Calculated properties

## thermal ALD of RuAl on Al-terminated RuAl(100) from Ru(Me-amd)2(CO)2, then Al(CH3CH(CH2)CH3)3, doses: 10 Pa for 2 s then 100 Pa for 10 s, with 5 s purges, Me-amd: N,N'-dimethylacetamidinate
a mean-field microkinetic model on optB88-vdW//rev-vdW-DF2 (worse than guessing on published processes) results
remark: this model missed its lab check; depends on steps whose barriers are unknown; growth from the precursor alone may be false; the precursor already loosens a ligand as it lands; the model has no sink for the precursor's carbon, so any that stays limits growth; the cycles deposit an excess of the co-reactant's metal, with solid Al2O3 favoured; the co-reactant alone keeps depositing its own metal; not yet steady
net growth per cycle (GPC) of Al at 200 °C: 92 atoms/nm²
net growth per cycle (GPC) of Ru at 200 °C: 0.00 atoms/nm²

## thermal ALD of CuAl2 on Al/Cu-terminated θ-CuAl2(101) from [Cu(Me-amd)]2, then AlI3, then H2, doses: 10 Pa for 2 s then 100 Pa for 10 s then 100 Pa for 10 s, with 5 s purges, Me-amd: N,N'-dimethylacetamidinate
a mean-field microkinetic model on rev-vdW-DF2 (worse than guessing on published processes) results
remark: this model missed its lab check; growth from the precursor alone may be false; the precursor already loosens a ligand as it lands; the model has no sink for the precursor's carbon, so any that stays limits growth; saturation is unsure, as dense layers rebuild the surface; no growth of CuAl2, with solid C favoured; that may be false, as this functional puts deposition too far uphill; a gap in growth may be false, as a full layer can jam in the model
net growth per cycle (GPC) of Al at 200 °C: 0.00 atoms/nm²
net growth per cycle (GPC) of Cu at 200 °C: 0.0059 atoms/nm²
net growth per cycle (GPC) of Al at 300 °C: 0.00 atoms/nm²
net growth per cycle (GPC) of Cu at 300 °C: 0.014 atoms/nm²